## amorphous InGaZnO4 (cooled at 3 K/ps), O atom (bonded to 2 In and 1 Zn; 3.19 Å from the defect) at interstitial H (charge -1; as H on metal; nearest metals Zn at 1.6 Å, In at 1.8 Å, In at 3.4 Å, In at 3.4 Å and Zn at 3.4 Å)
DFT-r2SCAN results
remark: such values missed their lab check; a learned potential made the glass; usually not the lowest form at this charge; includes a lasting rearrangement of the glass
oxygen-17 quadrupolar coupling C_Q: 5.13 MHz
electric-field-gradient (EFG) asymmetry η: 0.39